Calculated properties

PBEsol, quasi-harmonic to first order run on LaIrSi3 [I4mm] finished: direction-averaged linear CTE at room temperature from PBEsol = 8.1 10⁻⁶/K, PBEsol mean coefficient of linear thermal expansion (CLTE) between 300 and 1000 K = 8.8 10⁻⁶/K, average Grüneisen parameter at room temperature (PBEsol) = 1.51
PBEsol, quasi-harmonic to first order run on WReO6 [Fm-3m, #225] finished: direction-averaged linear CTE at room temperature from PBEsol = 0.8 10⁻⁶/K, PBEsol mean coefficient of linear thermal expansion (CLTE) between 300 and 1000 K = 1.9 10⁻⁶/K, average Grüneisen parameter at room temperature (PBEsol) = 0.26, PBEsol thermal pressure coefficient at room temperature = 0.59 MPa/K
PBEsol, quasi-harmonic to first order run on AuCu3-type TmTl3 finished: direction-averaged linear CTE at room temperature from PBEsol = 21.6 10⁻⁶/K, average Grüneisen parameter at room temperature (PBEsol) = 2.22, PBEsol thermal pressure coefficient at room temperature = 3.65 MPa/K
PBEsol, quasi-harmonic to first order run on TmHg3 [P63/mmc, #194] finished: direction-averaged linear CTE at room temperature from PBEsol = 21.3 10⁻⁶/K, average Grüneisen parameter at room temperature (PBEsol) = 2.60, PBEsol thermal pressure coefficient at room temperature = 4.91 MPa/K
PBEsol, quasi-harmonic to first order run on BaOs4Sb12 [Im-3] finished: direction-averaged linear CTE at room temperature from PBEsol = 8.0 10⁻⁶/K, PBEsol mean coefficient of linear thermal expansion (CLTE) between 300 and 1000 K = 8.3 10⁻⁶/K, average Grüneisen parameter at room temperature (PBEsol) = 1.51, PBEsol thermal pressure coefficient at room temperature = 2.55 MPa/K
PBEsol, quasi-harmonic to first order run on Zr5Si3C [P63/mcm, #193] finished: direction-averaged linear CTE at room temperature from PBEsol = 7.0 10⁻⁶/K, PBEsol mean coefficient of linear thermal expansion (CLTE) between 300 and 1000 K = 7.7 10⁻⁶/K, average Grüneisen parameter at room temperature (PBEsol) = 1.43, PBEsol thermal pressure coefficient at room temperature = 3.11 MPa/K
PBEsol, quasi-harmonic to first order run on AlGe3Si6 [I-4m2] finished: direction-averaged linear CTE at room temperature from PBEsol = 2.5 10⁻⁶/K, PBEsol mean coefficient of linear thermal expansion (CLTE) between 300 and 1000 K = 3.4 10⁻⁶/K, average Grüneisen parameter at room temperature (PBEsol) = 0.35
PBEsol, quasi-harmonic to first order run on Ti3Tc2Si3C [P63/mcm, #193] finished: direction-averaged linear CTE at room temperature from PBEsol = 7.3 10⁻⁶/K, PBEsol mean coefficient of linear thermal expansion (CLTE) between 300 and 1000 K = 8.3 10⁻⁶/K, average Grüneisen parameter at room temperature (PBEsol) = 1.69, PBEsol thermal pressure coefficient at room temperature = 4.60 MPa/K
PBEsol, quasi-harmonic to first order run on CoTi2S4 [Fd-3m] finished: direction-averaged linear CTE at room temperature from PBEsol = 7.3 10⁻⁶/K, PBEsol mean coefficient of linear thermal expansion (CLTE) between 300 and 1000 K = 8.4 10⁻⁶/K, average Grüneisen parameter at room temperature (PBEsol) = 1.00, PBEsol thermal pressure coefficient at room temperature = 2.26 MPa/K
PBEsol, quasi-harmonic to first order run on Th4Ge3 [I-43d, #220] finished: direction-averaged linear CTE at room temperature from PBEsol = 8.4 10⁻⁶/K, PBEsol mean coefficient of linear thermal expansion (CLTE) between 300 and 1000 K = 8.8 10⁻⁶/K, average Grüneisen parameter at room temperature (PBEsol) = 1.39, PBEsol thermal pressure coefficient at room temperature = 2.20 MPa/K
PBEsol, quasi-harmonic to first order run on MgHfN2 [R-3m] finished: direction-averaged linear CTE at room temperature from PBEsol = 9.0 10⁻⁶/K, PBEsol mean coefficient of linear thermal expansion (CLTE) between 300 and 1000 K = 10.5 10⁻⁶/K, average Grüneisen parameter at room temperature (PBEsol) = 1.78
PBEsol, quasi-harmonic to first order run on Li3BrCl2 [P-3m1, #164] finished: direction-averaged linear CTE at room temperature from PBEsol = 48.8 10⁻⁶/K, average Grüneisen parameter at room temperature (PBEsol) = 2.04, PBEsol thermal pressure coefficient at room temperature = 4.46 MPa/K
PBEsol, quasi-harmonic to first order run on LiSn [P2/m, #10] finished: direction-averaged linear CTE at room temperature from PBEsol = 24.8 10⁻⁶/K, average Grüneisen parameter at room temperature (PBEsol) = 1.40, PBEsol thermal pressure coefficient at room temperature = 2.69 MPa/K
PBEsol, quasi-harmonic to first order run on Y4PdIn12 [Im-3m, #229] finished: direction-averaged linear CTE at room temperature from PBEsol = 16.2 10⁻⁶/K, PBEsol mean coefficient of linear thermal expansion (CLTE) between 300 and 1000 K = 16.6 10⁻⁶/K, average Grüneisen parameter at room temperature (PBEsol) = 1.91, PBEsol thermal pressure coefficient at room temperature = 3.32 MPa/K
PBEsol, quasi-harmonic to first order run on C15 NbBe2 finished: direction-averaged linear CTE at room temperature from PBEsol = 7.3 10⁻⁶/K, PBEsol mean coefficient of linear thermal expansion (CLTE) between 300 and 1000 K = 8.8 10⁻⁶/K, average Grüneisen parameter at room temperature (PBEsol) = 1.20
PBEsol, quasi-harmonic to first order run on NiGa5 [I4/mcm, #140] finished: direction-averaged linear CTE at room temperature from PBEsol = 18.7 10⁻⁶/K, average Grüneisen parameter at room temperature (PBEsol) = 1.90, PBEsol thermal pressure coefficient at room temperature = 4.86 MPa/K
PBEsol, quasi-harmonic to first order run on BaPt4Sb12 [Im-3, #204] finished: direction-averaged linear CTE at room temperature from PBEsol = 8.2 10⁻⁶/K, PBEsol mean coefficient of linear thermal expansion (CLTE) between 300 and 1000 K = 8.4 10⁻⁶/K, average Grüneisen parameter at room temperature (PBEsol) = 1.28, PBEsol thermal pressure coefficient at room temperature = 2.06 MPa/K
PBEsol, quasi-harmonic to first order run on TaNiB2 [Pnma] finished: direction-averaged linear CTE at room temperature from PBEsol = 6.2 10⁻⁶/K, PBEsol mean coefficient of linear thermal expansion (CLTE) between 300 and 1000 K = 7.6 10⁻⁶/K, average Grüneisen parameter at room temperature (PBEsol) = 1.70, PBEsol thermal pressure coefficient at room temperature = 5.46 MPa/K
PBEsol, quasi-harmonic to first order run on ScNbGaC [P63mc, #186] finished: direction-averaged linear CTE at room temperature from PBEsol = 7.3 10⁻⁶/K, PBEsol mean coefficient of linear thermal expansion (CLTE) between 300 and 1000 K = 8.1 10⁻⁶/K, average Grüneisen parameter at room temperature (PBEsol) = 1.30
PBEsol, quasi-harmonic to first order run on InSnP [P3m1, #156] finished: direction-averaged linear CTE at room temperature from PBEsol = 5.1 10⁻⁶/K, PBEsol mean coefficient of linear thermal expansion (CLTE) between 300 and 1000 K = 5.7 10⁻⁶/K, average Grüneisen parameter at room temperature (PBEsol) = 0.60
PBEsol, quasi-harmonic to first order run on NaCu4P2 [P42/mnm, #136] finished: direction-averaged linear CTE at room temperature from PBEsol = 15.8 10⁻⁶/K, PBEsol mean coefficient of linear thermal expansion (CLTE) between 300 and 1000 K = 16.8 10⁻⁶/K, average Grüneisen parameter at room temperature (PBEsol) = 1.87, PBEsol thermal pressure coefficient at room temperature = 5.28 MPa/K
PBEsol, quasi-harmonic to first order run on Ni3Al7 [Im-3m] finished: direction-averaged linear CTE at room temperature from PBEsol = 10.6 10⁻⁶/K, PBEsol mean coefficient of linear thermal expansion (CLTE) between 300 and 1000 K = 11.7 10⁻⁶/K, average Grüneisen parameter at room temperature (PBEsol) = 1.49, PBEsol thermal pressure coefficient at room temperature = 3.83 MPa/K
PBEsol, quasi-harmonic to first order run on HgInSbTe [R3m] finished: direction-averaged linear CTE at room temperature from PBEsol = 5.7 10⁻⁶/K, PBEsol mean coefficient of linear thermal expansion (CLTE) between 300 and 1000 K = 6.0 10⁻⁶/K, average Grüneisen parameter at room temperature (PBEsol) = 0.60, PBEsol thermal pressure coefficient at room temperature = 0.70 MPa/K
PBEsol, quasi-harmonic to first order run on RbNaO [P4/nmm, #129] finished: direction-averaged linear CTE at room temperature from PBEsol = 38.5 10⁻⁶/K, average Grüneisen parameter at room temperature (PBEsol) = 1.93